Calculated properties

decomposition of SiH2Cl2* to SiH2Cl* + Cl* on the Co/Si termination of CoSi(100) in the presence of preadsorbed cobalt (20.5 atoms/nm²), cell cross-section 1.17 nm^2 / RPBE//rev-vdW-DF2 (remark: not checked against measurements; it may split as it lands; an adsorbed state may be short-lived) / reaction energy (each species adsorbed separately): -2.19 eV
W(110) (clean surface), reaction SiMe3(NMe2) → C5H14NSi* + H* (by C-H scission; SiMe3(NMe2) = (dimethylamino)trimethylsilane), simulation cell cross-section 1.13 nm² / RPBE//r2SCAN+rVV10 (remark: not checked against measurements) / reaction energy (from the separated reactants to the adsorbed products, with the surface annealed): -0.30 eV
reaction Ru(Me-amd)2(CO)2* → Ru(Me-amd)2(CO)* + CO* on Al-terminated RuAl(100), Me-amd: N,N'-dimethylacetamidinate / optB88-vdW//rev-vdW-DF2 (remark: this method puts whole depositions too far uphill) / reaction energy (each species adsorbed separately): -2.14 eV
the reaction CH3N(C)CH2CNCH3* → CH3N(C)CH2CNCH2* + H* on Ni(111) / RPBE//rev-vdW-DF2 (remark: not checked against measurements) / reaction energy (each species adsorbed separately): 0.63 eV
IrI* → Ir* + I* on the Si-terminated IrSi(011) surface (b < a < c setting) / r2SCAN+rVV10//rev-vdW-DF2 (remark: this method puts whole depositions too far uphill) / reaction energy (each species adsorbed separately): 0.61 eV
isomerization of the cyclic adsorbate cyclo[C(CHC)CCCHCHCH]* to ring-opened CCHCHCHC(C)CHC* on Ru(0001) / rev-vdW-DF2 (remark: not checked against measurements) / reaction energy (each species adsorbed separately): -0.30 eV
the reaction CuI* + Zn* → ZnI* + Cu* on Cu(111) / rev-vdW-DF2 (remark: this method puts whole depositions too far uphill) / reaction energy (each species adsorbed separately): 0.22 eV
otherwise H-passivated 4H-SiC(0001) surface with bilayer-high steps, reaction NH2* → NH* + H* (decomposition of an adsorbed fragment; the group's H moves to a surface C atom that is two bonds from its site) at two neighbouring atoms of a step's edge (C-NH2 and bare C), periodic surface cell, 2.62 nm² / HSE06-D3(BJ)//r2SCAN+rVV10 (remark: not checked against measurements; the reference surface relaxed to a lower form) / reaction energy: -0.33 eV
H-transfer step from adsorbed CH2NH to the Mo(321) surface, CH2NH* → CH2N* + H* / rev-vdW-DF2 (remark: not checked against measurements) / reaction energy (each species adsorbed separately): -0.86 eV
the reaction Al(C2H5)2(acac)* → Al(C2H5)2* + acac* on Al/Co-terminated CoAl(110), acac: acetylacetonate / RPBE//rev-vdW-DF2 (remark: this method puts whole depositions too far uphill; the program warned about an electronic state) / reaction energy (each species adsorbed separately): 0.24 eV
a-SiO2 with chemisorbed Ru(CO)3(tmm·H) (OH: 4.1 nm⁻², bound through O, formed from Ru(tmm)(CO)3 + O-H*), reaction Ru(CO)3(tmm·H)* + H2 → RuH(CO)3(tmm·H)* + H* (with that H on an atom that held the fragment), simulation cell cross-section 1.45 nm² / optB88-vdW//r2SCAN+rVV10 (remark: not checked against measurements; a product has no bond to the surface, and might desorb; one patch of a glass that a learned potential made; other bonds change too; the slab has a lower form) / reaction energy (from the separated reactants to the adsorbed products): -0.30 eV
otherwise H-covered Si(001)-2×1, reaction SiH2CH3* → SiH* + CH4(g) (elimination from an adsorbed fragment; the group's CH3 leaves with one of its own H atoms) at the two atoms of one dimer (Si-SiH2CH3 and Si-H), 2.36 nm² cell / HSE06-D3(BJ)//r2SCAN+rVV10 (remark: not checked against measurements) / reaction energy (to the separated products): 1.76 eV / reaction energy (to the adsorbed products, before desorption): 1.61 eV / desorption energy of the gaseous product: 0.15 eV
surface reaction Co(CO)3(NO)_ads → Co(CO)3_ads + NO_ads over Co(0001) / rev-vdW-DF2 (remark: this method puts whole depositions too far uphill; a ligand is bound by another atom than usual) / reaction energy (each species adsorbed separately): -0.21 eV
bare TiN(100), reaction SiMe3(OMe) → SiMe3* + OMe* (SiMe3(OMe) = methoxytrimethylsilane), 1.16 nm² cell / rev-vdW-DF2//r2SCAN+rVV10 (remark: not checked against measurements; the path is probably at a poor site) / reaction energy (from the separated reactants to the adsorbed products): -0.50 eV
a-Si3N4 with coverages of 4.3 nm⁻² for F and 4.3 nm⁻² for NH, etch step (*N)3SiF + H2O(g) → (*N)2SiF(OH) + *NH (H2O breaking the Si-N back bond), at the Si atom initially bonded to one F (1.58 Å) and three N (1.73, 1.77, 1.80 Å), 1.80 Å bond cleaved, 1.16 nm² surface cell / rev-vdW-DF2//r2SCAN+rVV10 (remark: not checked against measurements; its edge-sharing tetrahedra may be unusually reactive; one patch of a glass that a learned potential made; one site of one small amorphous model; the surface is metastable, as it has a lower form) / reaction energy (from the separated reactants to the product): -1.48 eV
NH* + O* → OH* + N* on an Al-terminated Al3Ti(110) slab / r2SCAN+rVV10//rev-vdW-DF2 (remark: not checked against measurements) / reaction energy (each species adsorbed separately): 1.20 eV
CH2CHCH_ads → CHCHCH_ads + H_ads on silicon-terminated NiSi2(111) / rev-vdW-DF2 (remark: not checked against measurements) / reaction energy (each species adsorbed separately): 0.30 eV
Si0.5Ge0.5(100)-(2×1), with one Cl on each dimer atom, reaction Cl* + Si2H6 → H* + SiH2(SiH3)Cl, 1.22 nm² cell / optB88-vdW//r2SCAN+rVV10 (remark: not checked against measurements; one random arrangement of the alloy) / reaction energy (from the separated reactants to the adsorbed products): -0.27 eV / reaction energy (from the separated reactants to the separated products): 0.03 eV / desorption energy of the gaseous product: 0.30 eV
reaction Ir(CH2CHCCH2)(Cp)* → Ir(Cp)* + CH2CHCCH2* on Ir(211) / optB88-vdW//rev-vdW-DF2 (remark: this method puts whole depositions too far uphill) / reaction energy (each species adsorbed separately): -0.37 eV
bare WC(0001), ending in W, reaction Hf(NMe2)4 → C8H23HfN4* + H* (by C-H scission; Hf(NMe2)4 = tetrakis(dimethylamido)hafnium), simulation cell cross-section 0.88 nm² / r2SCAN+rVV10 (remark: not checked against measurements) / reaction energy (from the separated reactants to the adsorbed products): -5.48 eV
reaction of adsorbed cyclo[CH(O)CH2CH2CHCHCH] with adsorbed O to adsorbed cyclo[CH(O)CH2CHCHCHCH] and OH on Rh(111) / optB88-vdW//rev-vdW-DF2 (remark: not checked against measurements) / reaction energy (each species adsorbed separately): 0.17 eV
α-AlF3(01-12) with an added AlF3 monomer, ligand transfer F* + SiCl4 → Cl* + SiFCl3, which hands Cl to the added Al atom (originally bonded to 5 F; already with 2 Cl in place of as many F), 1.92 nm^2 surface supercell / RPBE//r2SCAN+rVV10 (remark: not checked against measurements; other bonds change too) / reaction energy (from the separated reactants to the adsorbed products, before desorption): 0.44 eV
dissociation of adsorbed CH3NH2 into adsorbed CH3 and NH2 on the Si-terminated (112) surface of tetragonal WSi2 / optB88-vdW//rev-vdW-DF2 (remark: not checked against measurements) / reaction energy (each species adsorbed separately): -1.33 eV
splitting of COOH* into CO* and OH* on the C54-TiSi2(111) surface with silicon as the outermost layer / rev-vdW-DF2 (remark: not checked against measurements) / reaction energy (each species adsorbed separately): -1.16 eV